Calculations on tetragonal GaSrZn3 (I4mm, no. 107) with GGA-PBEsol yield a DOS within ~0.2 eV of EF of 0.450 states/eV per atom.
Calculations on cubic OSc3Tl (Pm-3m, no. 221) with MACE-MPA-0 (machine-learned potential) yield a Hill-averaged shear modulus GH of 57.09 GPa, an E_VRH of 143.1 GPa, a stiffness matrix element C11 of 156.8 GPa, a stiffness matrix element C12 of 66.27 GPa, a stiffness matrix element C44 of 66.66 GPa and a ν_VRH of 0.253.
With LDA, we obtain for tetragonal BeCu2PbSe4 (I-42m, no. 121) a DOS within ~0.2 eV of EF of 0.398 states/eV per atom.
With RPA@r2SCAN, we obtain for NiSi2 (C2/m) a heat of formation of -0.13 eV per atom. In the lab, NiSi2 (CaF2 type, Fm-3m) shows a formation enthalpy of -20.7 kcal/mol, or -0.299 eV/atom.
With GGA-PBEsol, we obtain for BaGe7P12 (R-3) (+2% biaxial strain in the (0001) plane) an elastic strain energy of 5.699 meV per atom and an average in-plane stress (tensile positive) of 2.131 GPa.
Calculations on rhombohedral CdLaOP (R-3m, no. 166) with r²SCAN yield a mean atomic volume of 20.4 Å^3/atom.
With PET-MAD-S 1.6 (machine-learned potential), we obtain for IrSb2 (Fm-3m) a mean atomic volume of 22.4 Å^3/atom.
Calculations on tetragonal LaNaNb2O6 (P4/mmm, no. 123) with r²SCAN yield a mean atomic volume of 12.9 Å^3/atom.
Calculations on monoclinic S3SeSnV (Pm, no. 6) with rev-vdW-DF2 yield a mean atomic volume of 21.4 Å^3/atom.
With HSE, we obtain for orthorhombic Al4NiRhTi2 (Imm2, no. 44) a DOS within ~0.4 eV of EF of 0.427 states/eV per atom.
Calculations on rhombohedral CS14 (R-3m, no. 166) (at 8 GPa) with RS-DDH yield a calculated direct band gap of 3.156 eV.
With rSCAN, we obtain for hexagonal TiC (titanium carbide) (P-6m2, no. 187) a DOS within ~0.2 eV of EF of 0.175 states/eV per atom and an average electron speed at the Fermi level of 2.554 10⁵ m/s.
Calculations on Pd3Ga (Pm-3m) with HSE yield a DOS within ~0.2 eV of EF of 0.544 states/eV per atom and an average electron speed at the Fermi level of 5.340 10⁵ m/s.
With HSE06+D3, we obtain for monoclinic C24H16S2 (P2_1/c, no. 14) a shortest C nearest-neighbour distance of 1.083 angstrom and a longest C bond length in the first coordination shell of 1.495 angstrom.
Calculations on SnHfMoS6 (P3m1) with LDA yield a calculated E_gap of 0.00 eV.
With PBEsol+DMFT, we obtain for tetragonal PdTa (P4/nmm, no. 129) ((001)-plane biaxial strain: +1.5%) a maximum dynamically screened moment of a d shell in the paramagnetic state of 0.003 μ_B, a largest instantaneous d-shell magnetic moment of 0.821 μ_B and a quasiparticle mass enhancement of 1.009.
With GLLB-SC, we obtain for monoclinic BrCl4InK4 (Cm, no. 8) ((001)-plane biaxial strain: -2.4%) a calculated direct band gap of 5.155 eV.
Calculations on monoclinic N8Si3Sn3 (Pm, no. 6) with HSE yield a calculated direct band gap of 2.902 eV and a median photon energy hν for optical transitions of 9.459 eV.
With GGA-PBEsol, we obtain for trigonal As2Bi2Hf3Ti (P3m1, no. 156) (remark: without LO-TO splitting) a highest Γ-point phonon frequency of 282 cm⁻¹.
Calculations on MgGa2HfO6 (R3) (+1.5% uniaxial strain along [0001]) with GGA-PBEsol yield an elastic strain energy of 1.559 meV per atom and a stress along the uniaxial loading direction (positive for tension) of 3.260 GPa.
With GGA-PBEsol, we obtain for tetragonal Ba3CaSe4 (P4/mmm, no. 123) a stiffness matrix element C13 of 14.55 GPa, a stiffness matrix element C33 of 97.65 GPa, a stiffness matrix element C44 of 16.57 GPa, a ν_VRH of 0.260, an isotropic aggregate VP of 3.916 km s⁻¹ and a S-wave velocity of the polycrystalline material of 2.231 km s⁻¹.
With WC, we obtain for hexagonal AgAuCs2Se2 (P-6m2, no. 187) a mean atomic volume of 31.5 Å^3/atom.
With r²SCAN, we obtain for W4GaGeC2 (P-6m2) a heat of formation of 0.14 eV per atom.
Calculations on orthorhombic As2BIn3P2 (Cmm2, no. 35) with HSE yield a heat of formation of -0.12 eV per atom.